Simulation summary

## tetragonal MgF₂, Pt at an interstitial site (Ptᵢ)
r2SCAN with HSE06 band edges results
remark: a lower state may be missing; spin-orbit coupling matters here, and is left out; less sure for a partly filled d or f shell; an unsure finite-size correction; the carriers may be the host's own; a charge may not be stable; the host's gap may be too narrow
trap level Et − Ev (+4/+3): 1.07 eV
trap depth Ec − Et (+4/+3): 8.40 eV

## an extra Rh atom in amorphous silicon oxycarbide with 9% C and no H, mean over cells' lowest sites
r²SCAN results
remark: not checked against measurements; the glass is a bond-switching model; inside a band
trap level Et − Ev (+3/+2): -0.53 eV

## quartz (SiO₂) [P3₂21, #154], H–C complex (Hᵢ–C_Si), net spin 0 μB at charge +1 and 1 μB at charge 0, in a metastable form at charge +1
HSE06 results
remark: it has rearranged away from the named sites; one charge is never the lowest (negative U)
trap level Et − Ev (+1/0): 4.96 eV
trap depth Ec − Et (+1/0): 2.86 eV

## added Ir atom in a-Ga₂O₃, mean over cells' lowest sites
PBEsol on r2SCAN geometries results
remark: not checked against measurements; a learned potential made the glass; charge or spin leaves the guest in some cells
trap level Et − Ev (+3/+2): 1.20 eV
trap level Et − Ev (+2/+1): 1.23 eV

## 4H-SiC, B–Al complex (B_Si–Al_Si), in its lowest form at each charge
r²SCAN results
remark: the pair may not be bound; its two charges lie on unlike sites or axes; not checked against measurements
trap level Et − Ev (−1/−2): 0.76 eV
∂(ε(-1/-2) − E_VBM)/∂P: -13 meV/GPa
pressure coefficient of EC − ε(-1/-2): 16 meV/GPa

## zinc blende GaAs, vacancy–Be complex (Va_As–Be_Ga), net spin 1 μB at charge +1 and 0 μB at charge 0, in a metastable form at charge +1 and 0
DD-r2SCAN results
remark: one charge is never the lowest (negative U)
trap level Et − Ev (+1/0): 0.14 eV
trap depth Ec − Et (+1/0): 1.21 eV

## rutile TiO₂ [P4₂/mnm, #136], Hg incorporated on the Ti sublattice (Hg_Ti), net spin 0 μB at charge +2 and 1 μB at charge +1
HSE06 results
remark: one charge is never the lowest (negative U); depends on the cell's size
trap level Et − Ev (+2/+1): 0.91 eV
trap depth Ec − Et (+2/+1): 2.51 eV

## A-type La₂O₃, Ni incorporated on the La sublattice (Ni_La), net spin 4 μB at charge +1 and 3 μB at charge 0
DD-r2SCAN results
remark: the same atoms are lower as another defect; the host itself traps this carrier about as well
trap level Et − Ev (+1/0): 1.24 eV
trap depth Ec − Et (+1/0): 4.79 eV

## C [Fd-3m], Mg on C's site, net spin 1 μB at charge -1 and 0 μB at charge -2
HSE06 results
trap level Et − Ev (−1/−2): 2.93 eV
trap depth Ec − Et (−1/−2): 2.37 eV

## phosphorus atom replacing chlorine in a free-standing BiOCl monolayer
rev-vdW-DF2 results
remark: one charge is never the lowest in HSE06 (negative U); such values missed their lab check
trap level Et − Ev (−1/−2): 1.96 eV
trap depth Ec − Et (−1/−2): 0.79 eV
(-1/-2) charge transition level relative to the vacuum level: -5.70 eV

## CaF2 [Fm-3m], Rh on Ca's site
DD-RSH-CAM results
remark: less sure for a partly filled d or f shell; the host's gap may be too wide
trap level Et − Ev (−1/−2): 11.62 eV
trap depth Ec − Et (−1/−2): 1.72 eV

## Ge₄SeS₃ [P1̄, #2], Pt at an interstitial site (Ptᵢ), an ordered alloy
HSE06 results
remark: a lower state may be missing; spin-orbit coupling matters here, and is left out; less sure for a partly filled d or f shell; this method missed its lab check
trap level Et − Ev (+2/0): 0.44 eV
trap depth Ec − Et (+2/0): 1.20 eV

## InAl₃P₄ [P4̄3m, #215], Bi incorporated on the P sublattice (Bi_P), an ordered alloy
DD-RSH-CAM results
remark: spin-orbit coupling matters here, and is left out
trap level Et − Ev (+1/0): 0.34 eV
trap depth Ec − Et (+1/0): 2.21 eV

## beta-Ga₂O₃, vacancy–N complex (Va_Ga–N_O), on the Ga site with 4 O neighbours at a mean 1.84 Å and the O site with 3 Ga neighbours at a mean 1.91 Å, net spin 1 μB at charge +3 and 0 μB at charge +2, in a metastable form at charge +2
HISS results
remark: one charge is never the lowest (negative U); the same atoms are lower as another defect; it has rearranged away from the named sites; this method missed its lab check
trap level Et − Ev (+3/+2): 2.57 eV
trap depth Ec − Et (+3/+2): 2.82 eV

## wurtzite AlN [P6₃mc, #186], H–O complex (Hᵢ–O_N), net spin 0 μB at charge +2 and 1 μB at charge +1, in a metastable form at charge +2
HSE06 results
remark: one charge is never the lowest (negative U); the pair isn't bound at some charges
trap level Et − Ev (+2/+1): 3.35 eV
trap depth Ec − Et (+2/+1): 2.24 eV

## Al7BN8 [Cm], K on B's site, an ordered alloy
HSE06 results
remark: a charge may not be stable; the host's gap may be too narrow
trap level Et − Ev (+4/+3): 0.22 eV
trap depth Ec − Et (+4/+3): 4.83 eV